Calculated properties

Task: estimate the r2SCAN+rVV10 result for CdCa2As2 (space group Cmc21).
Answer: rms displacement along one axis at 298 K (Ca) 0.113 Å, rms displacement along one axis at 298 K (Cd) 0.105 Å and rms displacement along one axis at 298 K (As) 0.102 Å

Task: estimate the r2SCAN+rVV10 result for Bi2AgF12 (space group P-1).
Answer: rms displacement along one axis at 298 K (Ag) 0.129 Å, rms displacement along one axis at 298 K (Bi) 0.126 Å and rms displacement along one axis at 298 K (F) 0.164 Å